rev-vdW-DF2 predicts that the reaction CH3CC* + O* → CH2CC* + OH* on Ru(0001) (remark: not checked against measurements) has a surface reaction energy ΔE, each adsorbate in its own cell of 0.87 eV.